{"formula": "a-SiO₂ (4.1 OH/nm²)", "case": "band of the bend of OH bonded to Si (mixed with the motion of the slab's own bonds; the 3rd highest in wavenumber of 3 such; one mode per cell) at the reacting site before the step O-H* + Hf(NEtMe)4 → O-Hf(NEtMe)3* + HNEtMe, supercell cross-section 1.5 nm²", "xc": "DFT (PBEsol)", "remark": "not checked against measurements; one small patch, and a learned potential made the glass; less sure, as it couples to atoms that were held; rough, from few k-points", "infrared intensity (per cell, summed over both in-plane directions) [km/mol]": 360}
{"formula": "β-Si3N4(10-10) with 4.5 NH2 and 4.5 NH per nm²", "case": "band of the rock of CH3 bonded to N (mixed with the antisymmetric N-C stretch of CH3 bonded to N; the 3rd highest in wavenumber of 3 such; 6 modes per cell) at the reacting site after the step N-H* + Hf(NMe2)4 → N-Hf(NMe2)3* + HNMe2, 1.3 nm² cell", "xc": "rev-vdW-DF2", "remark": "not checked against measurements; the product may have lower forms", "infrared intensity (per cell, field normal to the surface) [km/mol]": 6.7}